## Ga3AlPAs3 [Pmm2], +1.5% biaxial strain in the (001) plane
r²SCAN results
calculated minimum direct band gap: 1.295 eV

## orthorhombic Al$_{3}$P$_{2}$As [Imm2], +1.6% biaxial strain in the (001) plane, other dimensions held
HSE results
calculated minimum direct band gap: 2.361 eV